DFT results

Within r2SCAN+SOC, a substitutional silver impurity at the iridium site in Mg2Ir2Si in C2/m (sublattice concentration 1/12) is found to have a DOS near E_F (about ±0.4 eV) of 0.357 states/eV per atom.